Computed values

hybrid DFT (HSE06) gives a neutral La-on-Al antisite (4-fold site) in La2AuZn4Al3 (P-4m2) (30-atom cell, from the pure elements) (remark: doubtful: it includes the strain energy of another functional's geometry) a formation energy of 1.17 eV.
DFT (r2SCAN) predicts that a neutral manganese antisite on the aluminum site (11-fold site) in MnPt₂Al₄ (R3̄m, no. 166) (28-atom cell) has a density of states within about 0.4 eV of the Fermi level of 0.313 states/eV per atom, a spin polarisation near the Fermi level of 2.24 %, a net spin moment of the cell of 18.56 μB and a largest spin moment on one atom of 4.040 μB.
DFT (r2SCAN) gives W₃As₅Br (C2/m, no. 12) (close pair) a density of states within about 0.4 eV of the Fermi level of 0.411 states/eV per atom and an interaction energy of the pair (negative for attraction) of -1.481 eV.
DFT (r2SCAN) predicts that CaLa2Pd3 (P4/mmm) has a density of states within about 0.4 eV of the Fermi level of 0.591 states/eV per atom.